Calculated properties

Task: estimate the r²SCAN result for NaZnSb (P63mc, hexagonal).
Answer: magnetization M 0.0 μB/atom

Task: estimate the r2SCAN+D4 result for NH4Cl3 (R3m, rhombohedral).
Answer: magnetization M 0.0 μB/atom

Q: What does r²SCAN give for KAgF2 (I41/amd, tetragonal)?
A: The magnetization M is 0.0 μB/atom.

Q: What does GGA-PBE give for MnRuOs (Amm2, orthorhombic)?
A: The magnetization M is 0.0 μB/atom.